Simulation summary

* monoclinic ZrO2 (P21/c), Cr on Zr's site, charge -1, spin 3/2, about C1 symmetry, nucleus: Zr with 7 O at 2.05 to 2.27 Å, 3.12 Å from the atom with the most spin: HSE (remark: not checked against measurements) CQ(⁹¹Zr) -23.3 MHz, EFG asymmetry (Vxx − Vyy)/Vzz 0.23